DFT results

At the r2SCAN with HSE06 band edges level, Zr on Y's site in YSc3O6 in Ia-3 (in the growth that favours it most) shows an E$_{f}$(q = +1, E$_{F}$ = E$_{VBM}$) of -4.38 eV, an E$_{f}$(q = 0, E$_{F}$ = E$_{VBM}$) of 0.46 eV and an E$_{f}$(q = -1, E$_{F}$ = E$_{VBM}$) of 5.55 eV. According to HSE06, the (1 0 0) face of LiAlCl₄ in P2₁/c (Cl termination above Cl and Al, from the bulk band edges) has an ionisation energy of 9.60 eV.